orthorhombic AlBPN (space group No. 24) by PBEsol -> E_f -0.50 eV atom⁻¹
triclinic In3GaTe4 (space group No. 2), zinc substituting for indium (site 1 of 2), 1 in 12 by PBEsol -> electronic density of states near the Fermi level (within about 0.4 eV) 0.383 states/eV per atom
Ru, (10-10) film, about 12 Å thick, with Ir for the outermost Ru by PBE -> vacuum work function 5.30 eV
In2GaP3 (space group Imm2) by r²SCAN -> E_f -0.41 eV atom⁻¹